Formula & Space group & Method & Result \\
\hline
Au2InGa & C2/m & DFT (r2SCAN) & N_5d(E$_{F}$) of Au in states/(eV·Au atom) 0.076; N_5s(E$_{F}$) of In in states/(eV·In atom) 0.14; N_5p(E$_{F}$) of In in states/(eV·In atom) 0.32; N_4s(E$_{F}$) of Ga in states/(eV·Ga atom) 0.13; N_4p(E$_{F}$) of Ga in states/(eV·Ga atom) 0.36 \\
tetragonal Ir1 Ni1 Pt1 Ta1 & I$\bar{4}$m2 & DFT (r2SCAN) & N_5d(E$_{F}$) of Ta in states/(eV·Ta atom) 0.46; N_3d(E$_{F}$) of Ni in states/(eV·Ni atom) 0.95; N_5d(E$_{F}$) of Ir in states/(eV·Ir atom) 0.54; N_5d(E$_{F}$) of Pt in states/(eV·Pt atom) 0.29 \\
orthorhombic Ag4 Al1 La1 & Cmmm & DFT (r2SCAN) & N_5d(E$_{F}$) of La in states/(eV·La atom) 1.06; N_4f(E$_{F}$) of La in states/(eV·La atom) 0.097; N_4d(E$_{F}$) of Ag in states/(eV·Ag atom) 0.054; N_3p(E$_{F}$) of Al in states/(eV·Al atom) 0.57 \\
TaMn4Zn & F-43m & DFT (r2SCAN) & N_5d(E$_{F}$) of Ta in states/(eV·Ta atom) 0.50; N_3d(E$_{F}$) of Mn in states/(eV·Mn atom) 0.53; N_3d(E$_{F}$) of Zn in states/(eV·Zn atom) 0.015 \\
V2FeSi & Ama2 & DFT (r2SCAN) & N_3d(E$_{F}$) of V in states/(eV·V atom) 0.80; N_3d(E$_{F}$) of Fe in states/(eV·Fe atom) 0.73; N_3p(E$_{F}$) of Si in states/(eV·Si atom) 0.13 \\
orthorhombic Ge2 Ir1 Ni5 & Pbam & DFT (r2SCAN) & N_3d(E$_{F}$) of Ni in states/(eV·Ni atom) 0.75; N_5d(E$_{F}$) of Ir in states/(eV·Ir atom) 0.52; N_4s(E$_{F}$) of Ge in states/(eV·Ge atom) 0.005; N_4p(E$_{F}$) of Ge in states/(eV·Ge atom) 0.060 \\
hexagonal Al1 Cu6 Sn1 & P$\bar{6}$m2 & DFT (r2SCAN) & N_3d(E$_{F}$) of Cu in states/(eV·Cu atom) 0.099; N_3p(E$_{F}$) of Al in states/(eV·Al atom) 0.49; N_5s(E$_{F}$) of Sn in states/(eV·Sn atom) 0.082; N_5p(E$_{F}$) of Sn in states/(eV·Sn atom) 0.42 \\
HfZr2Ir3 & Immm & DFT (r2SCAN) & N_5d(E$_{F}$) of Hf in states/(eV·Hf atom) 0.25; N_4d(E$_{F}$) of Zr in states/(eV·Zr atom) 0.32; N_5d(E$_{F}$) of Ir in states/(eV·Ir atom) 0.15 \\
tetragonal Ga2 Mg1 Ru2 & P4/mbm & DFT (r2SCAN) & N_4d(E$_{F}$) of Ru in states/(eV·Ru atom) 0.30; N_4s(E$_{F}$) of Ga in states/(eV·Ga atom) 0.005; N_4p(E$_{F}$) of Ga in states/(eV·Ga atom) 0.094 \\
orthorhombic Ru3 V1 Y2 & Cmmm & DFT (r2SCAN) & N_4d(E$_{F}$) of Y in states/(eV·Y atom) 0.17; N_3d(E$_{F}$) of V in states/(eV·V atom) 0.32; N_4d(E$_{F}$) of Ru in states/(eV·Ru atom) 0.28 \\
orthorhombic Ge1 Sn1 Y1 & Cmcm & DFT (r2SCAN) & N_4d(E$_{F}$) of Y in states/(eV·Y atom) 0.51; N_5s(E$_{F}$) of Sn in states/(eV·Sn atom) 0.035; N_5p(E$_{F}$) of Sn in states/(eV·Sn atom) 0.39; N_4s(E$_{F}$) of Ge in states/(eV·Ge atom) 0.020; N_4p(E$_{F}$) of Ge in states/(eV·Ge atom) 0.21 \\
triclinic Al1 Ga12 Zn3 & P$\bar{1}$ & DFT (r2SCAN) & N_3d(E$_{F}$) of Zn in states/(eV·Zn atom) 0.011; N_4s(E$_{F}$) of Ga in states/(eV·Ga atom) 0.085; N_4p(E$_{F}$) of Ga in states/(eV·Ga atom) 0.24; N_3p(E$_{F}$) of Al in states/(eV·Al atom) 0.21 \\
tetragonal Bi2 Ga2 In1 & P4/mbm & r2SCAN+rVV10 & N_5s(E$_{F}$) of In in states/(eV·In atom) 0.092; N_5p(E$_{F}$) of In in states/(eV·In atom) 0.23; N_4s(E$_{F}$) of Ga in states/(eV·Ga atom) 0.11; N_4p(E$_{F}$) of Ga in states/(eV·Ga atom) 0.23; N_6s(E$_{F}$) of Bi in states/(eV·Bi atom) 0.034; N_6p(E$_{F}$) of Bi in states/(eV·Bi atom) 0.43 \\
YMgCu2Ge2 & P-3m1 & DFT (r2SCAN) & N_4d(E$_{F}$) of Y in states/(eV·Y atom) 0.56; N_3d(E$_{F}$) of Cu in states/(eV·Cu atom) 0.13; N_4s(E$_{F}$) of Ge in states/(eV·Ge atom) 0.016; N_4p(E$_{F}$) of Ge in states/(eV·Ge atom) 0.47 \\
tetragonal In1 Rh2 Zn1 & P4/mmm & DFT (r2SCAN) & N_4d(E$_{F}$) of Rh in states/(eV·Rh atom) 0.50; N_3d(E$_{F}$) of Zn in states/(eV·Zn atom) 0.013; N_5s(E$_{F}$) of In in states/(eV·In atom) 0.018; N_5p(E$_{F}$) of In in states/(eV·In atom) 0.12 \\
Pt3Cu5 & Cmmm & DFT (r2SCAN) & N_5d(E$_{F}$) of Pt in states/(eV·Pt atom) 0.50; N_3d(E$_{F}$) of Cu in states/(eV·Cu atom) 0.20 \\
tetragonal Pd2 Sc1 Y2 & P4/mbm & DFT (r2SCAN) & N_4d(E$_{F}$) of Y in states/(eV·Y atom) 0.83; N_3d(E$_{F}$) of Sc in states/(eV·Sc atom) 1.09; N_4d(E$_{F}$) of Pd in states/(eV·Pd atom) 0.11 \\
triclinic Mg2 Pd3 Zn6 & P$\bar{1}$ & DFT (r2SCAN) & N_4d(E$_{F}$) of Pd in states/(eV·Pd atom) 0.11; N_3d(E$_{F}$) of Zn in states/(eV·Zn atom) 0.005 \\
ZrTa4Ir5 & P4/mmm & DFT (r2SCAN) & N_4d(E$_{F}$) of Zr in states/(eV·Zr atom) 1.00; N_5d(E$_{F}$) of Ta in states/(eV·Ta atom) 0.95; N_5d(E$_{F}$) of Ir in states/(eV·Ir atom) 0.40 \\
orthorhombic Ag1 Ba2 Rh1 & Amm2 & DFT (r2SCAN) & N_5d(E$_{F}$) of Ba in states/(eV·Ba atom) 0.14; N_4d(E$_{F}$) of Rh in states/(eV·Rh atom) 0.20; N_4d(E$_{F}$) of Ag in states/(eV·Ag atom) 0.018 \\
LaMnIn4 & Pmma & DFT (r2SCAN) & N_5d(E$_{F}$) of La in states/(eV·La atom) 0.47; N_4f(E$_{F}$) of La in states/(eV·La atom) 0.078; N_3d(E$_{F}$) of Mn in states/(eV·Mn atom) 0.44; N_5s(E$_{F}$) of In in states/(eV·In atom) 0.048; N_5p(E$_{F}$) of In in states/(eV·In atom) 0.17 \\
tetragonal Mg3 Ni1 Y4 & P4/mmm & DFT (r2SCAN) & N_4d(E$_{F}$) of Y in states/(eV·Y atom) 1.08; N_3d(E$_{F}$) of Ni in states/(eV·Ni atom) 0.47 \\
orthorhombic Cr1 Ge3 V12 & Pmmm & DFT (r2SCAN) & N_3d(E$_{F}$) of V in states/(eV·V atom) 1.00; N_3d(E$_{F}$) of Cr in states/(eV·Cr atom) 0.42; N_4s(E$_{F}$) of Ge in states/(eV·Ge atom) 0.015; N_4p(E$_{F}$) of Ge in states/(eV·Ge atom) 0.10 \\
SrAg3Au & Cmcm & DFT (r2SCAN) & N_4d(E$_{F}$) of Sr in states/(eV·Sr atom) 0.58; N_4d(E$_{F}$) of Ag in states/(eV·Ag atom) 0.051; N_5d(E$_{F}$) of Au in states/(eV·Au atom) 0.059 \\
cubic La1 Mg1 Sc1 Y1 & F$\bar{4}$3m & DFT (r2SCAN) & N_5d(E$_{F}$) of La in states/(eV·La atom) 1.35; N_4f(E$_{F}$) of La in states/(eV·La atom) 0.18; N_4d(E$_{F}$) of Y in states/(eV·Y atom) 1.37; N_3d(E$_{F}$) of Sc in states/(eV·Sc atom) 1.54 \\
orthorhombic Sc5 Si2 Sn2 & Cmce & DFT (r2SCAN) & N_3d(E$_{F}$) of Sc in states/(eV·Sc atom) 0.44; N_5s(E$_{F}$) of Sn in states/(eV·Sn atom) 0.010; N_5p(E$_{F}$) of Sn in states/(eV·Sn atom) 0.30; N_3p(E$_{F}$) of Si in states/(eV·Si atom) 0.091 \\
orthorhombic B14 Cr1 Mg1 & Imma & DFT (r2SCAN) & N_3d(E$_{F}$) of Cr in states/(eV·Cr atom) 0.77; N_2p(E$_{F}$) of B in states/(eV·B atom) 0.056 \\
cubic Ba1 Bi3 & Pm$\bar{3}$m & r2SCAN+rVV10 & N_5d(E$_{F}$) of Ba in states/(eV·Ba atom) 0.26; N_6s(E$_{F}$) of Bi in states/(eV·Bi atom) 0.034; N_6p(E$_{F}$) of Bi in states/(eV·Bi atom) 0.54 \\
cubic Ca1 La7 & Fm$\bar{3}$m & DFT (r2SCAN) & N_3d(E$_{F}$) of Ca in states/(eV·Ca atom) 0.20; N_5d(E$_{F}$) of La in states/(eV·La atom) 0.96; N_4f(E$_{F}$) of La in states/(eV·La atom) 0.098 \\
rhombohedral Ba2 In5 Mg12 & R$\bar{3}$m & DFT (r2SCAN) & N_5d(E$_{F}$) of Ba in states/(eV·Ba atom) 0.55; N_5s(E$_{F}$) of In in states/(eV·In atom) 0.086; N_5p(E$_{F}$) of In in states/(eV·In atom) 0.38 \\
HfTiZn6 & P4/mmm & DFT (r2SCAN) & N_5d(E$_{F}$) of Hf in states/(eV·Hf atom) 1.53; N_3d(E$_{F}$) of Ti in states/(eV·Ti atom) 1.72; N_3d(E$_{F}$) of Zn in states/(eV·Zn atom) 0.015 \\
rhombohedral Ag3 Cu8 Y1 & R3m & DFT (r2SCAN) & N_4d(E$_{F}$) of Y in states/(eV·Y atom) 0.96; N_3d(E$_{F}$) of Cu in states/(eV·Cu atom) 0.11; N_4d(E$_{F}$) of Ag in states/(eV·Ag atom) 0.039 \\